{"formula": "Sc2Al3Ge2", "sg": "#12", "xc": "MACE-MPA-0 (machine-learned potential)", "bulk modulus [GPa]": 88}
{"formula": "MgPd14In", "sg": "#123", "case": "neutral Pd-site vacancy (site 1 of 5), 32 atoms per supercell, pure elements as reference", "xc": "MACE-MPA-0 (machine-learned potential)", "formation energy [eV]": 1.42}
{"formula": "A15 trichromium silicide", "case": "Mg incorporated on the Si sublattice, on 1 of 8 sublattice sites", "xc": "PBEsol", "density of states within about 0.4 eV of the Fermi level [states/eV per atom]": 0.674}
{"formula": "ruthenium triiodide", "sg": "#162", "xc": "rVV10", "magnetic moment [μB/atom]": 0.20}
{"formula": "Nb6PdGa", "sg": "#200", "case": "neutral Nb on the Ga site, 32 atoms per supercell, pure elements as reference", "xc": "r²SCAN+rVV10", "formation energy [eV]": 0.56}
{"formula": "Cd2Hg3STe4", "sg": "Cm", "xc": "Stillinger-Weber (force field)", "shear modulus (Hill average) [GPa]": 17.54, "Young's modulus (Hill average) [GPa]": 46.75, "Poisson's ratio (Hill average)": 0.333, "longitudinal speed of sound in a polycrystal [km/s]": 3.129, "transverse speed of sound in a polycrystal [km/s]": 1.566, "elastic Debye temperature [K]": 165.1}
{"formula": "HfSnO4", "sg": "#47", "case": "neutral Sn-site vacancy (site 2 of 2), periodic cell with 24 atoms", "xc": "HSE06", "theoretical widest gap near the Fermi level [eV]": 1.600, "theoretical gap between filled and empty levels [eV]": 0.121, "net spin moment of the cell [μB]": 4, "largest spin moment on one atom [μB]": 0.574}
{"formula": "Ti2VMo2", "case": "film, in (0001) orientation,, roughly 14 angstroms thick, using the ordered phase's crystallographic axes, outermost titanium atoms replaced by hafnium", "xc": "HSE06", "work function [eV]": 2.97}
{"formula": "V2W2CN3", "sg": "#42", "case": "P incorporated on the N sublattice (next to 4 V and 2 W), on 1 of 9 sublattice sites", "xc": "HSE06", "substitution energy [eV]": 2.21}
{"formula": "silicon(IV) sulfide", "case": "Ga incorporated on the Si sublattice in a sheet, 6.25% Ga-doped", "xc": "r2SCAN", "work function [eV]": 6.60}
{"formula": "SrSbO2Cl (100) surface", "sg": "#63", "case": "t_film = 5.6 Å", "xc": "vdW-DF2", "electron affinity [eV]": 4.63}
{"formula": "two-layer pseudowollastonite (monocalcium silicate)", "xc": "DD-r²SCANH", "theoretical widest gap near the Fermi level [eV]": 8.647, "theoretical gap between filled and empty levels [eV]": 8.647}
{"formula": "ScInCrF6 (100) surface", "sg": "#5", "case": "t_film = 8.7 Å", "xc": "PBEsol", "ionization potential [eV]": 4.83}
{"formula": "BaVO2H", "sg": "Pmmm", "xc": "PBEsol+DMFT", "largest lasting moment of a d shell in the paramagnet [μB]": 1.840, "largest instantaneous moment of a d shell [μB]": 2.191}
{"formula": "bcc elemental tantalum", "xc": "r2SCAN", "lattice constant a [Å]": 3.307, "density [g/cm³]": 16.61, "mean distance to the nearest neighbour [Å]": 2.864, "mean distance from Ta to its 8 nearest neighbours [Å]": 2.864, "experiment": "a = 3.3 Å (cubic), density = 16654 kg/m³ (bcc, 293 K)"}
{"formula": "SnAu2F8", "sg": "P-1", "xc": "OFR2", "remark": "doubtful: it includes the strain energy of another functional's geometry", "formation energy [eV/atom]": -1.53}
{"formula": "Cd4ZnSeTe4", "sg": "Cm", "case": "neutral Cd vacancy (site 3 of 4), 30-atom cell", "xc": "LDA", "remark": "doubtful", "net spin moment of the cell [μB]": 0.483, "largest spin moment on one atom [μB]": 0.103}
{"formula": "InAl3BAs5", "sg": "R3m", "xc": "PBEsol+D3(BJ)", "theoretical gap between filled and empty levels [eV]": 0.000}
{"formula": "Mo4Co3", "sg": "#65", "case": "neutral Mo on the Co site, in the cobalt-rich limit, using a cell of 28 atoms", "xc": "r2SCAN", "formation energy [eV]": 0.28}
{"formula": "Mg2LaPt2 (100) surface", "sg": "#139", "case": "t_film = 8.1 Å", "xc": "LDA", "work function [eV]": 3.73}
{"formula": "TiSn3S4Te4", "sg": "C2/m", "case": "neutral Te interstitial, 36-atom cell, from the pure elements", "xc": "r²SCAN+D3(BJ)", "formation energy [eV]": 1.40}
{"formula": "BaAgSb", "sg": "#187", "case": "Sn incorporated on the Sb sublattice (site 2 of 2), on 1 of 12 sublattice sites", "xc": "MACE-MPA-0 (machine-learned potential)", "substitution energy [eV]": 0.88}
{"formula": "BeZnGe2N4", "sg": "#82", "case": "Sn incorporated on the Ge sublattice (site 2 of 2), on 1 of 10 sublattice sites", "xc": "r²SCAN+rVV10", "theoretical widest gap near the Fermi level [eV]": 2.650, "theoretical gap between filled and empty levels [eV]": 2.650}
{"formula": "IrGe4", "sg": "#152", "case": "In incorporated on the Ge sublattice (site 2 of 3), on 1 of 24 sublattice sites", "xc": "PET-OMAD-S (machine-learned potential)", "substitution energy [eV]": 0.48}
{"formula": "NiCuF6 (11-20) surface", "sg": "#148", "case": "t_film = 4.9 Å", "xc": "r²SCAN+rVV10", "largest spin moment on one atom [μB]": 2.033}
{"formula": "Ta4Cr2C3", "sg": "#156", "case": "Hf incorporated on the Ta sublattice (site 4 of 4), on 1 of 16 sublattice sites", "xc": "HSE06", "substitution energy [eV]": 0.38}
{"formula": "ordered Mg2.5Zn0.5In", "sg": "#12", "case": "Sn incorporated on the In sublattice, on 1 of 8 sublattice sites", "xc": "LDA", "remark": "doubtful: it includes the strain energy of another functional's geometry", "substitution energy [eV]": 0.04}
{"formula": "KNa2PO3S", "sg": "#8", "case": "neutral Na on the K site, 32 atoms per supercell, pure elements as reference", "xc": "MACE-MPA-0 (machine-learned potential)", "formation energy [eV]": 0.42}
{"formula": "CoRh7Al8", "sg": "#227", "case": "distant dopant pair", "xc": "HSE06", "density of states within about 0.4 eV of the Fermi level [states/eV per atom]": 0.200}
{"formula": "ordered Hg0.75Zn0.25S", "sg": "#8", "xc": "HSE06", "theoretical band gap [eV]": 0.88}
{"formula": "Sr3Ni", "sg": "#182", "xc": "SevenNet-l3i5 (machine-learned potential)", "volume [Å³/atom]": 41.5}
{"formula": "NbRu2Al", "sg": "Fm-3m", "xc": "TASK", "density of states within about 0.4 eV of the Fermi level [states/eV per atom]": 0.067}